Computed values

| Compound | Case | Functional | Remark | Result |
|---|---|---|---|---|
| H/Ge(100)-(2×1) with H-Ge-Ge-H dimers | etch step (*Ge)2(*GeH)GeCl + HCl(g) → (*Ge)(*GeH)GeCl2 + *GeH (HCl breaking the Ge-Ge back bond), 1.28 nm² cell | transition-state theory on RPBE//r2SCAN+rVV10 | r2SCAN+rVV10 missed its lab check on barriers | log₁₀ of the barrier-crossing rate (s⁻¹ per free site) from the gas phase at 25 °C and 1 Torr -27.7; log₁₀ of the barrier-crossing rate (s⁻¹ per free site) from the gas phase at 250 °C and 1 Torr -14.6; log₁₀ of the barrier-crossing rate (s⁻¹ per free site) from the gas phase at 600 °C and 1 Torr -7.5 |
| SiO2(101) surface (α-cristobalite) bearing 4.9 OH/nm² as single silanols | reaction O-SiHMe2* + O3 → O-SiMe2(OOOH)* (oxidant's insertion; following O-H* + SiH2Me2 → O-SiHMe2* + H2; the grafted Si is bonded to one O of the surface), 1.63 nm² cell | transition-state theory on ωB97M-V//r2SCAN+rVV10 | not checked against measurements; one determinant describes ozone poorly | log10 r (r in s⁻¹ per free site), from the gas phase at 1 Torr and 100 °C 0.0; log10 r (r in s⁻¹ per free site), from the gas phase at 1 Torr and 200 °C 0.5; log10 r (r in s⁻¹ per free site), from the gas phase at 1 Torr and 300 °C 0.8; log10 r (r in s⁻¹ per free site), from the gas phase at 1 Torr and 400 °C 1.0; common logarithm of the rate constant in s⁻¹ for the adsorbed reactant to cross the barrier at 100 °C 6.3; common logarithm of the rate constant in s⁻¹ for the adsorbed reactant to cross the barrier at 200 °C 7.5 |